DFT results

Ba2LuWO6 (space group P4/mmm) was studied in PBEsol, where its c33 equals 305.0 GPa, its c44 equals 68.08 GPa, its ν (Hill average) equals 0.260, its longitudinal sound speed in the polycrystalline material equals 5.617 km/s, its S-wave velocity of the polycrystalline material equals 3.200 km/s and its Debye characteristic temperature from elastic data equals 435.9 K.
Within HSE06, Mg3Pt2In2 (space group R-3m) is found to have a c33 of 148.3 GPa, a c44 of 24.24 GPa, a ν (Hill average) of 0.365, a longitudinal sound speed in the polycrystalline material of 3.907 km/s, a S-wave velocity of the polycrystalline material of 1.801 km/s and a Debye characteristic temperature from elastic data of 225.8 K.
Within PBEsol, LaAg2BiO2Se2 (space group P4mm) is found to have a c33 of 91.37 GPa, a c44 of 25.25 GPa, a ν (Hill average) of 0.322, a longitudinal sound speed in the polycrystalline material of 3.816 km/s, a S-wave velocity of the polycrystalline material of 1.954 km/s and a Debye characteristic temperature from elastic data of 244.8 K.
Within PBEsol, trigonal Al1 Co2 Sn2 (space group P3̄m1, No. 164) is found to have a c33 of 251.5 GPa, a c44 of 78.67 GPa, a ν (Hill average) of 0.282, a longitudinal sound speed in the polycrystalline material of 5.370 km/s, a S-wave velocity of the polycrystalline material of 2.959 km/s and a Debye characteristic temperature from elastic data of 392.2 K.
rhombohedral F6 In1 Tl1 (space group R3̄, No. 148) (on the lattice of BiInF6) was studied in PBEsol, where its c33 equals 47.57 GPa, its c44 equals 28.05 GPa, its S-wave velocity of the polycrystalline material equals 1.838 km/s and its Debye characteristic temperature from elastic data equals 227.4 K.
Within PBEsol, SbGaN2 (space group P-3m1) (on the lattice of AlGaN2) is found to have a c33 of 703.6 GPa, a c44 of 162.5 GPa, a ν (Hill average) of 0.394, a longitudinal sound speed in the polycrystalline material of 8.552 km/s, a S-wave velocity of the polycrystalline material of 3.572 km/s and a Debye characteristic temperature from elastic data of 581.7 K.
Within vdW-DF, tetragonal Cu1 Li1 O4 S1 (space group I4̄, No. 82) is found to have a c33 of 61.41 GPa, a c44 of 19.19 GPa, a ν (Hill average) of 0.364, a longitudinal sound speed in the polycrystalline material of 4.647 km/s, a S-wave velocity of the polycrystalline material of 2.150 km/s and a Debye characteristic temperature from elastic data of 304.0 K.
Within PBEsol, tetragonal Mo3 Ta2 (space group I4/mmm, No. 139) is found to have a c33 of 435.4 GPa, a c44 of 85.59 GPa, a ν (Hill average) of 0.317, a longitudinal sound speed in the polycrystalline material of 5.430 km/s, a S-wave velocity of the polycrystalline material of 2.810 km/s and a Debye characteristic temperature from elastic data of 370.8 K.
Within r2SCAN, CaTiSeO6 (space group P312) is found to have a c33 of 133.6 GPa, a c44 of 48.73 GPa, a ν (Hill average) of 0.293, a longitudinal sound speed in the polycrystalline material of 6.983 km/s, a S-wave velocity of the polycrystalline material of 3.781 km/s and a Debye characteristic temperature from elastic data of 547.8 K.
Within HSE06, MoCr7 (space group I4/mmm) (at 6 GPa) is found to have a c33 of 633.4 GPa, a c44 of 128.4 GPa, a ν (Hill average) of 0.278, a longitudinal sound speed in the polycrystalline material of 8.008 km/s, a S-wave velocity of the polycrystalline material of 4.441 km/s and a Debye characteristic temperature from elastic data of 653.0 K.
Within r2SCAN, tetragonal Ba2 Pt4 Si3 Ta1 (space group P4̄m2, No. 115) is found to have a c33 of 149.4 GPa, a c44 of 57.05 GPa, a ν (Hill average) of 0.336, a longitudinal sound speed in the polycrystalline material of 3.986 km/s, a S-wave velocity of the polycrystalline material of 1.981 km/s and a Debye characteristic temperature from elastic data of 243.3 K.
Within r2SCAN, tetragonal Ge2 In4 La2 Rh1 (space group I4/mmm, No. 139) is found to have a c33 of 148.6 GPa, a c44 of 38.37 GPa, a ν (Hill average) of 0.260, a longitudinal sound speed in the polycrystalline material of 4.174 km/s, a S-wave velocity of the polycrystalline material of 2.378 km/s and a Debye characteristic temperature from elastic data of 271.5 K.
tetragonal Nb8 Tl1 (space group I4/mmm, No. 139) was studied in r2SCAN, where its c33 equals 246.2 GPa, its c44 equals 49.08 GPa and its ν (Hill average) equals 0.401.
Hf2NiAl3 (space group R-3m) was studied in HSE06, where its c33 equals 279.7 GPa, its c44 equals 92.02 GPa, its ν (Hill average) equals 0.218, its longitudinal sound speed in the polycrystalline material equals 5.583 km/s, its S-wave velocity of the polycrystalline material equals 3.353 km/s and its Debye characteristic temperature from elastic data equals 436.2 K.
CsK2F3 (space group P-3m1) was studied in vdW-DF-cx, where its c33 equals 43.31 GPa, its c44 equals 21.66 GPa, its ν (Hill average) equals 0.264, its longitudinal sound speed in the polycrystalline material equals 3.814 km/s, its S-wave velocity of the polycrystalline material equals 2.161 km/s and its Debye characteristic temperature from elastic data equals 257.2 K.
trigonal As3 B4 Ga2 Sb3 (space group P3m1, No. 156) was studied in PBEsol, where its c33 equals 218.1 GPa, its c44 equals 57.65 GPa, its ν (Hill average) equals 0.211, its Vickers hardness (empirical model) equals 10.12 GPa, its longitudinal sound speed in the polycrystalline material equals 5.657 km/s and its S-wave velocity of the polycrystalline material equals 3.425 km/s.